r2SCAN+rVV10 run on TaZrHfS6 (P312), neutral Zr self-interstitial (Zr_i), pure-element reservoirs, 27-atom supercell (remark: doubtful: it includes the strain energy of another functional's geometry) finished: defect formation energy = -2.15 eV
r²SCAN run on Hf3Zr2C2N3 (Cm), neutral Zr vacancy (next to 6 N), 30-atom cell, from the pure elements finished: defect formation energy = 3.17 eV
rev-vdW-DF2 run on In4AgNi (P4/mmm), neutral Ni-on-In antisite (Ni_In), pure-element reservoirs, 24-atom supercell (remark: doubtful: it includes the strain energy of another functional's geometry) finished: defect formation energy = 0.88 eV
r²SCAN run on Ga2SrO4 (Ama2), neutral O self-interstitial (O_i), pure-element reservoirs, 42-atom supercell finished: defect formation energy = 1.86 eV
SOGGA11 run on Sn3AgRh4Sr2 (P-4m2), neutral Ag-on-Rh antisite (Ag_Rh) (site 2 of 3), pure-element reservoirs, 30-atom supercell (remark: doubtful: it includes the strain energy of another functional's geometry) finished: defect formation energy = 1.16 eV
HSE06 run on OsLi4H6 (R-3c), neutral Os monovacancy (V_Os), pure-element reservoirs, 44-atom supercell (remark: doubtful: it includes the strain energy of another functional's geometry) finished: defect formation energy = 6.24 eV
HSE06 run on Sn2Si5C6Ge (P1), neutral Ge-on-Si antisite (Ge_Si) (site 3 of 5), pure-element reservoirs, 28-atom supercell (remark: doubtful: it includes the strain energy of another functional's geometry) finished: defect formation energy = 0.80 eV
r2SCAN+rVV10 run on Ga3In5Se7S (P1), neutral In self-interstitial (In_i), pure-element reservoirs, 32-atom supercell (remark: doubtful: it includes the strain energy of another functional's geometry) finished: defect formation energy = 1.49 eV
OFR2 run on Mn2W (Fd-3m), neutral W monovacancy (V_W), W-rich limit, 24-atom supercell (remark: doubtful: it includes the strain energy of another functional's geometry) finished: defect formation energy = 3.74 eV
HSE06 run on RuWO5 (Pmma), neutral F interstitial, 28-atom cell, from the pure elements (remark: doubtful: it includes the strain energy of another functional's geometry) finished: defect formation energy = 0.07 eV
vdW-DF-cx run on IrAsTe (Pmn2_1), neutral Ir-on-Te antisite (Ir_Te), pure-element reservoirs, 24-atom supercell (remark: doubtful: it includes the strain energy of another functional's geometry) finished: defect formation energy = 3.06 eV
r2SCAN+D3(BJ) run on CuInSn2 (P4/mmm), neutral Cu vacancy, 32-atom cell, from the pure elements finished: defect formation energy = -0.40 eV
MACE-MPA-0 (machine-learned potential) run on Sc4CuC2Sb (P-6m2), neutral C vacancy, 32-atom cell, from the pure elements finished: defect formation energy = 1.59 eV
r²SCAN run on Al2Zr2Si2C5 (R-3m), neutral Si-on-Zr antisite (Si_Zr), pure-element reservoirs, 33-atom supercell finished: defect formation energy = 3.97 eV
PET-OMat-S (machine-learned potential) run on Pt2ZrS2Te4 (P3m1), neutral S monovacancy (V_S) (site 2 of 2), pure-element reservoirs, 36-atom supercell (remark: doubtful: it includes the strain energy of another functional's geometry) finished: defect formation energy = 1.28 eV
r²SCAN run on Heusler AlCu2Hf, neutral Cu monovacancy (V_Cu), pure-element reservoirs, 32-atom supercell finished: defect formation energy = 0.66 eV
r2SCAN+SOC run on Ga3In5Te8 (I4/mmm), neutral In monovacancy (V_In) (site 2 of 2), pure-element reservoirs, 32-atom supercell (remark: doubtful: it includes the strain energy of another functional's geometry) finished: defect formation energy = 0.62 eV
HSE06 run on V2Pd (Fd-3m), neutral Pd vacancy, 24-atom cell, V-rich (remark: doubtful: it includes the strain energy of another functional's geometry) finished: defect formation energy = 4.02 eV
HSE06 run on Ni6Pt2LaCaB2 (P6/mmm), neutral B-on-Pt antisite (B_Pt), pure-element reservoirs, 36-atom supercell (remark: doubtful: it includes the strain energy of another functional's geometry) finished: defect formation energy = 2.46 eV
LDA run on ZnCdSSe (P3m1), neutral Zn-on-Cd antisite (Zn_Cd) (next to 4 Se), pure-element reservoirs, 48-atom supercell (remark: doubtful: it includes the strain energy of another functional's geometry) finished: defect formation energy = -0.12 eV
HSE06 run on Zn2Sc (P6_3/mmc), neutral Zn monovacancy (V_Zn) (12-fold site), Zn-rich limit, 36-atom supercell (remark: doubtful: it includes the strain energy of another functional's geometry) finished: defect formation energy = 1.56 eV
HSE06 run on pseudo-hollandite Cr5TlS8, neutral S monovacancy (V_S) (site 1 of 4), pure-element reservoirs, 28-atom supercell (remark: not the ground state; doubtful: it includes the strain energy of another functional's geometry) finished: defect formation energy = 2.97 eV
PBEsol run on Pt2GdGe2 (P4/nmm), neutral Pt-on-Ge antisite (Pt_Ge) (5-fold site), pure-element reservoirs, 30-atom supercell finished: defect formation energy = 1.37 eV
LDA run on ZnRhY (P31m), neutral Rh-on-Y antisite (Rh_Y), pure-element reservoirs, 27-atom supercell (remark: doubtful: it includes the strain energy of another functional's geometry) finished: defect formation energy = 3.21 eV